## CuVO3 (Cm), (010) surface, 9.4 Å film
HSE06 hybrid DFT results
theoretical VBM–CBM gap: 0.6 eV

## Ga2 Pb7 (P-31m)
LAK results
E_f: 0.1 eV/atom

## Ag2 La5 Sn1 (I4/mcm), neutral V(La) defect (14-fold site), 32-atom supercell
r2SCAN meta-GGA results
mean radial shift ⟨Δr⟩ of the defect's first neighbours (negative if inward): -0.060 Å
maximum atomic displacement in the host lattice: 0.210 Å

## Ga1 Mg5 Sn1 (P4/mmm), neutral Ga(Sn) defect, 28-atom supercell
HSE06 hybrid DFT results
density of states within about 0.4 eV of the Fermi energy: 0.253 states/eV per atom